Formula & Case & Functional & Length of the Al–N bond in the adsorbed state [angstrom] & Longest C-N bond length in the adsorbate [angstrom] \\
\hline
Al(CH3CH(CH2)CH3)(Me-amd) adsorbed on Al/Cu-terminated η2-CuAl(001) (axes b < c < a) & Me-amd: N,N'-dimethylacetamidinate & rev-vdW-DF2 & 1.97 & 1.55 \\